Computed values

With r2SCAN, we obtain for AlNb2N3 in R-3m a mass density of 7.15 g/cm3, a cohesive energy (E_coh) of 6.50 eV per atom and a DOS(EF) of 0.009 per eV per atom.

Calculations on Ta2Mn3Fe in P63/mmc with r2SCAN yield a mass density of 11.87 g/cm3, a cohesive energy (E_coh) of 5.13 eV per atom and a DOS(EF) of 0.723 per eV per atom.

Calculations on MgTa2O5 in C2/m with r2SCAN yield a mass density of 7.39 g/cm3, a formation energy ΔEcp relative to the most competing phases of 183 meV atom⁻¹ and a cohesive energy (E_coh) of 6.77 eV per atom.

With HSE06, we obtain for Ag₂MgHfO₄ in #58 a calculated band gap of 3.23 eV.